Computed values

## clean Rh(111), surface Rh atom (bonded to 9 Rh, and to Cl of the adsorbate; level with the adsorbate-free surface's top heavy atom; one of 6 alike) beside intact adsorbed TiCl4, coverage 1.01 per nm²
RPBE ΔSCF on r2SCAN+rVV10 geometries results
remark: its lab check passed, but had no case like this
Rh 3d5/2 core-level binding energy (CLBE, Fermi-level reference, aligned to one measured peak): 306.81 eV
Rh 3d5/2 chemical shift referenced to the substrate's own Rh 3d5/2 line: -0.41 eV